Computed values

C1 P2 Sr2 Y2 (P4/nmm)
functional: r²SCAN+rVV10
calculated band gap: 0.00 eV

Fe3 N4 Zn1 (P-43m)
functional: r2SCAN meta-GGA
volume: 10.9 Å³/atom